Calculations on lanthanum-doped tetragonal HfO2 (space group P42/nmc) with La on 12.5% of its cation sites and compensating vacancies on 3.12% of its O sites (on a (001) polar-phase template at +2% epitaxial strain, in its own energetically favored orientation, one Hf28La4O62 quasirandom configuration) with r2SCAN (remark: not checked against measurements; the tetragonal cell is distorted, and is tetragonal only on average) yield a shortest edge of the pseudocubic cell of 5.095 Å, a middle edge of the pseudocubic cell of 5.209 Å and a longest edge of the pseudocubic cell of 5.395 Å.

With LDA, we obtain for Hf0.5Zr0.5O2 + 12.5 at.% Y + 6.25 at.% W (cation basis), orthorhombic Pbca, antipolar (zero external stress, random alloy modelled by one Hf13Zr13Y4W2O64 SQS) (remark: not checked against measurements) a computed band gap (counting any defect levels) of 2.4 eV.

Calculations on the dissociation of adsorbed Si2H6 into 2 adsorbed SiH3 on Rh(211) at an acac precoverage of 1.7 nm⁻² (1.78 nm² cell, acac: acetylacetonate) with optB88-vdW//rev-vdW-DF2 (remark: not checked against measurements; it may split as it lands; an adsorbed state may be short-lived) yield a reaction energy (each species adsorbed separately) of -3.66 eV.

Calculations on an O atom (bonded to 1 In and 2 Ga at 1.88 to 2.08 Å) in amorphous In-Ga-O with In:Ga = 1:2 (defect-free, melt-quenched sample 3) with r2SCAN with semicore states (remark: such values missed their lab check; a learned potential made the glass) yield a quadrupole coupling C_Q of ¹⁷O of 4.70 MHz.

Calculations on an O atom (neighbours Ga at 1.90 Å (which has 5 O), Ga at 1.92 Å (4 O), Zn at 2.08 Å (4 O), Zn at 2.31 Å (4 O)) in In-Ga-Zn oxide (amorphous, 1:2:1 metal atomic ratio) (1 eV broadening applied, energies calibrated with the experimental ZnO peak, for defect-free quenched realization 8 after reorganising to a lower-energy structure) with LAK with a full core hole on r2SCAN geometries (remark: such values missed their lab check; a learned potential made the glass) yield an onset of the O K-edge absorption (where the cross-section reaches 0.25 Mb) of 532.57 eV, a centroid of the O K-edge absorption (over 528 to 548 eV) of 538.23 eV, a peak energy of the O K-edge absorption (1st of 2 peaks) of 534.6 eV and a peak energy of the O K-edge absorption (2nd of 2 peaks) of 537.7 eV.

Calculations on chlorine incorporated in place of oxygen in a low-density amorphous InGaZnO4 network (mass density 5.24 g/cm³) (at an O site with original Zn–O bonds of 2.02 and 2.04 Å and In–O bonds of 2.22 and 2.23 Å) with HSE06 (relaxed in HSE06) (remark: a learned potential made the glass; not checked against measurements; one site in one model) yield a Fermi level, counted upwards from the conduction band minimum, at which the ion takes two electrons and parts into a neutral O vacancy and a distant ion (charge +1) of 0.57 eV.

Calculations on gaseous AlCl(OSiH3) (name: chloro(siloxo)aluminium) with binary-encounter-Bethe (BEB) theory on G0W0 levels//ωB97X-D3(BJ) (remark: not checked against measurements) yield an electron-impact ionization rate coefficient (Maxwellian electrons, kT = 2 eV) of 3.4e-16 m³/s, an electron-impact ionization rate coefficient (Maxwellian electrons, kT = 3 eV) of 2.7e-15 m³/s, an electron-impact ionization rate coefficient (Maxwellian electrons, kT = 5 eV) of 1.8e-14 m³/s and an electron-impact ionization rate coefficient (Maxwellian electrons, kT = 10 eV) of 9e-14 m³/s.

Calculations on an O atom (bonded to 2 In and 1 Ga; 2.58 Å from the defect) at an O vacancy with one H 4.4 Å away (charge -1; as H on metal; the missing O was bonded to 3 In; the metals nearest to the vacant site are In at 1.5 Å, In at 2.2 Å, Ga at 2.5 Å, In at 2.7 Å and In at 3.5 Å) in In-Ga-Zn oxide (amorphous, 3:1:2 metal atomic ratio) with LAK on r2SCAN geometries (remark: such values missed their lab check; a learned potential made the glass; it may ionize in a larger cell; metals trap two of the electrons, and in HSE06 such forms are almost never as stable as charge +1; includes a lasting rearrangement of the glass) yield a quadrupole coupling C_Q of ¹⁷O of 5.83 MHz.

Calculations on the point defect Re_{Mo} in 2H-MoS2 (total magnetic moment 0 μB for q = +1 and 1 μB for q = 0) with r2SCAN yield a mass-weighted displacement ΔQ between the charge states (+1/0) of 2.07 amu^½ Å and a largest displacement of an atom between the charge states (+1/0) of 0.12 Å.

Calculations on a w-ZnO(0001) parallel-plate capacitor (CoAl(110) plates, shorted, V = 0) (8 cation planes thick, CsCl-type CoAl strained to fit the film, single domain) with RPBE on r2SCAN+rVV10 geometries (remark: not checked against measurements; an interface reacted; carriers spilled into the film in r2SCAN+rVV10, so barriers and fields reflect a pinned band edge, not the interface) yield an out-of-plane electric field in the film (negative if it opposes the polarization) of 5.9 MV/cm.

With r2SCAN, we obtain for the point defect Rh_{Mg} in MgO [Fm-3m] (total magnetic moment 1 μB for q = +2 and 0 μB for q = +1) (remark: from an extrapolated curve; such values missed their lab check) a relaxation energy (charge +2, from the geometry of charge +1) of 0.92 eV and a Huang Rhys factor (charge +2, from the geometry of charge +1) of 12.

With RPBE on r2SCAN geometries, we obtain for Cr migration by the vacancy mechanism in Ni2Al3 [P-3m1] (on Ni's site, paired with a vacancy of Ni) (remark: the same calculation in r2SCAN missed its lab check; an upper bound) an activation energy of diffusion at a fixed vacancy concentration of 1.97 eV.

Calculations on the aqueous cleavage of the Sc-O bond of Sc(OH)2(H2O)-OSi(OH)3 (a cluster model of a silicate of Sc) by F⁻ (3 further explicit waters, etchant at 1 mol/L, a path on which the metal first binds the new group) with PBE0-D3(BJ)/SMD//B3LYP-D4 (remark: this method missed its lab check; includes the metal's uptake of water; the metal may hold too few waters; forms with a further bridge, which can be much lower, were left out) yield a Gibbs energy of the reactant complex relative to the separated reactants (25 °C) of -33.5 kJ/mol, a Gibbs energy of the first transition state relative to the separated reactants (Sc-F forms, 25 °C) of -10.5 kJ/mol, a Gibbs energy of the first intermediate relative to the separated reactants (with the bond whole and a new group other than water on the metal, 25 °C) of -54.5 kJ/mol, a Gibbs energy of the second transition state relative to the separated reactants (2 H transfers, 25 °C) of -31.2 kJ/mol, a Gibbs energy of the second intermediate relative to the separated reactants (with the bond whole and a new group other than water on the metal, 25 °C) of -29.4 kJ/mol and a Gibbs energy of the third transition state relative to the separated reactants (Sc-O breaks, 25 °C) of -16.5 kJ/mol.

With r2SCAN, we obtain for a substitutional silicon defect (Si_C) near the SiO2-on-SiC interface (4H polytype, (11-20) plane) (distance to interface 1: 0.5 Å, within 4H-SiC, site coordination: 4 Si) (remark: one site in one model; shallow levels aren't counted; includes a wider rearrangement of the stack; involves a charge that breaks a bond of the interface's own) a stable charge with the Fermi level at the VBM of 4H-SiC of 2 e and a stable charge with the Fermi level at the CBM of 4H-SiC of -2 e.

Calculations on a loss peak (mostly the O-H stretch of weakly hydrogen-bonded OH bonded to Si; the higher in wavenumber of 2 such) in the infrared difference spectrum (after less before, reacting groups only, field normal to the surface, 20 cm-1 line width) of the step O-HfCl3* + Me2NNH2 → O-HfCl2(NHNMe2)* + HCl (earlier: HfCl4 binds at O-H and loses Cl as HCl) on α-cristobalite SiO2(101) surface with 4.9 single silanol groups per nm² (1.6 nm² surface cell) with r2SCAN+rVV10 (remark: not checked against measurements; the product may have lower forms) yield an infrared intensity lost (per cell, as that of one line of the same height) of 75 km/mol.

With r2SCAN, we obtain for an In atom (bonded to 6 O; 3.54 Å from the defect) at interstitial H (charge -1; as a hydroxyl; nearest metals Zn at 2.5 Å, In at 2.5 Å, In at 2.7 Å, In at 2.8 Å and In at 3.0 Å) in In-Ga-Zn oxide (amorphous, 4:1:1 metal atomic ratio) (remark: not checked against measurements; a learned potential made the glass; metals trap two of the electrons, and in HSE06 such forms are almost never as stable as charge +1; includes a lasting rearrangement of the glass; without the cell's charged background, about 0.2 eV higher per unit of positive charge; with the core hole its sign may differ) an initial-state In 1s binding-energy shift (relative to its element's mean in the defect-free film) of -0.25 eV and an initial-state In 1s binding-energy shift (relative to the same atom without the defect) of 0.07 eV.

Calculations on the reaction Al(CH3)* + H* → Al* + CH4* on Al/Cu-terminated θ-CuAl2(101) with optB88-vdW//rev-vdW-DF2 (remark: this method puts whole depositions too far uphill) yield a reaction energy (each species adsorbed separately) of -0.07 eV.

Calculations on gaseous MnCp(CO)(NCMe) (name: (acetonitrile)(carbonyl)(cyclopentadienyl)manganese) with binary-encounter-Bethe (BEB) theory on Hartree-Fock orbitals with an ωB97M-V threshold (remark: not checked against measurements; a ground state's spin is unsure) yield a total electron-impact ionization cross section at 50 eV of 20.9 Å², a total electron-impact ionization cross section at 70 eV of 22.6 Å², a total electron-impact ionization cross section at 100 eV of 22.5 Å², a total electron-impact ionization cross section at 200 eV of 18.6 Å², a total electron-impact ionization cross section at 500 eV of 11.3 Å² and a total electron-impact ionization cross section at 1000 eV of 6.96 Å².

With transition-state theory on r2SCAN+rVV10, we obtain for a single Na adatom on uncoated TaC(100) (remark: this method missed its lab check on barriers; the program warned about an electronic state) a rate per path of hopping in the easiest direction (25 °C) of 1.2e+10 s⁻¹ and a rate per path of hopping in the easiest direction (100 °C) of 3e+10 s⁻¹.

With RPBE//rev-vdW-DF2, we obtain for the reaction TiBr4* → TiBr3* + Br* on Si-terminated C54-TiSi2(111) precovered with 5.9 I per nm² (1.36 nm² cell) (remark: the layer has a lower arrangement that the search missed; the layer rearranges into a higher form than its reference, and a lower one may exist; any barrier to entering the layer is left out; only an estimate, as no saddle converged) an energy of the transition state relative to the gas-phase reactant of 1.04 eV.

With harmonic transition-state theory on rev-vdW-DF2, we obtain for the reaction Ni(dmap)2* → Ni(CH3N(CH3)CH2C(CH3)O)(dmap)* + H* on Al/Ni-terminated NiAl(110) precovered with 1.8 CH3CH(CH2)CH3 per nm² (1.64 nm² cell, dmap: 1-dimethylamino-2-propoxide) (remark: this method missed its lab check on clean surfaces' barriers; the barrier may be far too high, as the path may not begin at the reactant's lowest pose; may be too fast, as any rise to the separated fragments isn't counted) a log10 of the forward rate constant in s⁻¹ (200 °C) of -1.5, a log10 of the forward rate constant in s⁻¹ (300 °C) of 1.0 and a log10 of the forward rate constant in s⁻¹ (400 °C) of 2.8.

With r2SCAN+rVV10 on rev-vdW-DF2 geometries, we obtain for an ordered monolayer of the thiol C11H24OS (R-SH → RS* + ½ H2, R = 11-hydroxyundecyl) on bare Ag(111) (4.63 molecules per nm², 1 per cell) (remark: not checked against measurements) a work function of the uncoated surface of 4.53 eV.

With RPBE//r2SCAN+rVV10, we obtain for the reaction Al(tfac)* + 2 F* → Al vacancy + AlF2(tfac)(g) (tfac = trifluoroacetylacetonate) at a top Al atom (originally bonded to 6 F) on α-AlF3(01-12), six-coordinated site (1.92 nm² supercell) (remark: not checked against measurements) a desorption energy of the etch product of 2.46 eV.

With DD-PBE0 on HSE06 geometries, we obtain for the point defect Cu_{La} in hexagonal La2O3 [P-3m1] (charge -1, spin 1/2, about Cs symmetry, nucleus: Cu with 4 O at 1.93 to 2.12 Å and 2 La at 3.20 Å, part of the defect and with the most spin) (remark: not checked against measurements) a quadrupole coupling eQVzz/h of ⁶³Cu of 40.0 MHz.

With RPBE//rev-vdW-DF2, we obtain for Pt(CH3)3Cp adsorbed on Si-terminated PtSi(011) (axes b < a < c) precovered with 17.7 Pt per nm² (1.58 nm² cell) (remark: the same calculation in rev-vdW-DF2 missed its lab check on clean surfaces) a formation energy (against Pt(CH3)3Cp(g)) of -0.09 eV.

Calculations on Hg on Ti's site in rutile TiO2 [P42/mnm] (charge -2) with r2SCAN (remark: such values missed their lab check, which had only other elements) yield an initial-state Ti 2p binding-energy shift from the perfect crystal (mean over 2 atoms 3.0 Å from the defect's centre) of -0.33 eV and an initial-state Ti 2p binding-energy shift from the perfect crystal (mean over 4 atoms 3.6 Å from the defect's centre) of -0.24 eV.

Calculations on subsurface interstitial H under the Si-terminated ZrSi2(021) surface (axes c < a < b, 1.6 H atoms/nm², most stable site up to 2.58 Å deep) with rev-vdW-DF2 yield a height of H above the clean surface's top atoms of -1.35 Å, a distance from H to the nearest Si of 1.67 Å, a distance from H to the nearest Zr of 2.07 Å and a Bader charge of H of -0.63 e.

With binary-encounter-Bethe (BEB) theory on G0W0 levels//ωB97X-D3(BJ), we obtain for gaseous TiCl3(OEt) (name: trichloro(ethoxo)titanium) (remark: not checked against measurements) a total electron-impact ionization cross section at 12 eV of 0.176 Å², a total electron-impact ionization cross section at 15 eV of 2.55 Å², a total electron-impact ionization cross section at 20 eV of 7.40 Å², a total electron-impact ionization cross section at 30 eV of 14.1 Å², a total electron-impact ionization cross section at 50 eV of 19.6 Å² and a total electron-impact ionization cross section at 70 eV of 20.8 Å².

With harmonic transition-state theory on RPBE//rev-vdW-DF2, we obtain for HCHO* → HCO* + H* on Mo(110), 1.1 C6H5CH3 per nm² precoverage (supercell area of 1.75 nm²) (remark: any barrier to entering the layer is left out) a log10 of the reaction probability per collision from the gas (300 °C, if the layer doesn't block it) of 0.0.

With r2SCAN on r2SCAN+rVV10 geometries, we obtain for a substrate-free film of 6 cation layers cut parallel to (10-10) from a wurtzite-type GaN crystal (P63mc) (bare 2×1 supercell of 33 Å² with 1 Al substituting for Ga, dopants in the surface cation layer) (remark: not checked against measurements) a solution energy (taking up wurtzite AlN and giving off wurtzite GaN) of -0.064 eV per Al and a change on doping in the vacuum-level step (face near the dopants minus far face) of -0.09 eV.

Calculations on La on Hf's site next to interstitial Cu in monoclinic HfO2 [P21/c] (net spin 1 μB at charge +1 and 0 μB at charge 0) with r2SCAN (remark: such energies were too low in their lab check) yield a vertical emission energy if radiative (electron capture at charge +1) of 1.36 eV and a vertical photoionization energy (electron release from charge 0) of 4.28 eV.

With rev-vdW-DF2//r2SCAN+rVV10, we obtain for the reaction Si3H8(g) → Si2H5* + SiH3* (dissociative adsorption) at the two atoms of one dimer (bare Ge and bare Ge) on otherwise Cl-terminated Ge(001)-(2×1) (2.56 nm² supercell) (remark: not checked against measurements) an adsorption energy before reaction (negative if bound) of -0.97 eV.